DFT results

- non-crystalline In–Ga–Zn oxide with [In]:[Ga]:[Zn] = 2:1:1, hydroxyl's H at an O vacancy holding two H (charge +2): HSE06 on r2SCAN geometries (remark: such values missed their lab check, which had only other elements; a learned potential made the glass; some sites include a lasting rearrangement of the glass) size of the quadrupole coupling C_Q of ²H (mean over 8 sites) 0.240 MHz, size of the quadrupole coupling C_Q of ²H (lowest of 8 sites) 0.177 MHz, size of the quadrupole coupling C_Q of ²H (highest of 8 sites) 0.292 MHz, scatter (1σ) of the size of the quadrupole coupling C_Q of ²H (over 8 sites) 0.043 MHz
- amorphous In-Ga-Zn oxide (In:Ga:Zn = 2:3:1), H on metal at an O vacancy holding two H (charge 0): LAK on r2SCAN geometries (remark: such values missed their lab check, which had only other elements; a learned potential made the glass; some sites include a lasting rearrangement of the glass) size of the quadrupole coupling C_Q of ²H (mean over 16 sites) 0.077 MHz, size of the quadrupole coupling C_Q of ²H (lowest of 16 sites) 0.039 MHz, size of the quadrupole coupling C_Q of ²H (highest of 16 sites) 0.112 MHz, scatter (1σ) of the size of the quadrupole coupling C_Q of ²H (over 16 sites) 0.019 MHz
- amorphous In-Ga-Zn oxide (In:Ga:Zn = 5:1:3), hydroxyl's H at interstitial H (charge -1; with two electrons trapped on metals): HSE06 on r2SCAN geometries (remark: such values missed their lab check, which had only other elements; a learned potential made the glass; most sites may ionize in a larger cell; some sites aren't minima in HSE06; most sites include a lasting rearrangement of the glass; most sites are probably less stable than at charge +1) size of the quadrupole coupling C_Q of ²H (mean over 26 sites) 0.211 MHz, size of the quadrupole coupling C_Q of ²H (lowest of 26 sites) 0.056 MHz, size of the quadrupole coupling C_Q of ²H (highest of 26 sites) 0.302 MHz, scatter (1σ) of the size of the quadrupole coupling C_Q of ²H (over 26 sites) 0.063 MHz, size of the quadrupole coupling C_Q of ²H (mean over the 10 sites where its O is bonded to 2 In and 1 Zn) 0.213 MHz, size of the quadrupole coupling C_Q of ²H (mean over the 4 sites where its O is bonded to 3 In) 0.229 MHz
- amorphous In-Zn-O with In:Zn = 2:1, H on metal at two interstitial H from a split H2 (charge 0): HSE06 on r2SCAN geometries (remark: such values missed their lab check, which had only other elements; a learned potential made the glass) size of the quadrupole coupling C_Q of ²H (mean over 4 sites) 0.043 MHz, size of the quadrupole coupling C_Q of ²H (lowest of 4 sites) 0.033 MHz, size of the quadrupole coupling C_Q of ²H (highest of 4 sites) 0.060 MHz, scatter (1σ) of the size of the quadrupole coupling C_Q of ²H (over 4 sites) 0.013 MHz
- amorphous Ga-Zn-O with Ga:Zn = 1:2, H on metal at an O vacancy holding one H (charge +1): HSE06 on r2SCAN geometries (remark: such values missed their lab check, which had only other elements; a learned potential made the glass; some sites include a lasting rearrangement of the glass) size of the quadrupole coupling C_Q of ²H (mean over 21 sites) 0.067 MHz, size of the quadrupole coupling C_Q of ²H (lowest of 21 sites) 0.038 MHz, size of the quadrupole coupling C_Q of ²H (highest of 21 sites) 0.092 MHz, scatter (1σ) of the size of the quadrupole coupling C_Q of ²H (over 21 sites) 0.013 MHz, size of the quadrupole coupling C_Q of ²H (mean over the 13 sites where it's bonded to 1 Ga and 1 Zn) 0.069 MHz, size of the quadrupole coupling C_Q of ²H (mean over the 5 sites where it's bonded to 2 Zn) 0.057 MHz
- amorphous In-Ga-O with In:Ga = 1:5, H on metal at an O vacancy holding one H (charge +1): HSE06 on r2SCAN geometries (remark: such values missed their lab check, which had only other elements; a learned potential made the glass; some sites aren't minima in HSE06; some sites include a lasting rearrangement of the glass) size of the quadrupole coupling C_Q of ²H (mean over 24 sites) 0.076 MHz, size of the quadrupole coupling C_Q of ²H (lowest of 24 sites) 0.042 MHz, size of the quadrupole coupling C_Q of ²H (highest of 24 sites) 0.104 MHz, scatter (1σ) of the size of the quadrupole coupling C_Q of ²H (over 24 sites) 0.013 MHz, size of the quadrupole coupling C_Q of ²H (mean over the 5 sites where it's bonded to 1 Ga) 0.075 MHz, size of the quadrupole coupling C_Q of ²H (mean over the 13 sites where it's bonded to 2 Ga) 0.079 MHz
- amorphous Ga-Zn-O with Ga:Zn = 5:1, hydroxyl's H at interstitial H (charge +1): r²SCAN (remark: such values missed their lab check, which had only other elements; a learned potential made the glass; some sites include a lasting rearrangement of the glass) size of the quadrupole coupling C_Q of ²H (mean over 33 sites) 0.233 MHz, size of the quadrupole coupling C_Q of ²H (lowest of 33 sites) 0.111 MHz, size of the quadrupole coupling C_Q of ²H (highest of 33 sites) 0.294 MHz, scatter (1σ) of the size of the quadrupole coupling C_Q of ²H (over 33 sites) 0.049 MHz, size of the quadrupole coupling C_Q of ²H (mean over the 24 sites where its O is bonded to 2 Ga) 0.230 MHz, size of the quadrupole coupling C_Q of ²H (mean over the 3 sites where its O is bonded to 2 Ga and 1 Zn) 0.273 MHz
- amorphous In-Ga-Zn oxide (In:Ga:Zn = 3:1:2), hydroxyl's H at interstitial H (charge -1; with two electrons trapped on metals): HSE06 on r2SCAN geometries (remark: such values missed their lab check, which had only other elements; a learned potential made the glass; most sites may ionize in a larger cell; some sites aren't minima in HSE06; some sites include a lasting rearrangement of the glass; most sites are probably less stable than at charge +1) size of the quadrupole coupling C_Q of ²H (mean over 28 sites) 0.251 MHz, size of the quadrupole coupling C_Q of ²H (lowest of 28 sites) 0.116 MHz, size of the quadrupole coupling C_Q of ²H (highest of 28 sites) 0.302 MHz, scatter (1σ) of the size of the quadrupole coupling C_Q of ²H (over 28 sites) 0.043 MHz, size of the quadrupole coupling C_Q of ²H (mean over the 8 sites where its O is bonded to 2 In and 1 Zn) 0.268 MHz, size of the quadrupole coupling C_Q of ²H (mean over the 5 sites where its O is bonded to 1 In and 1 Ga) 0.271 MHz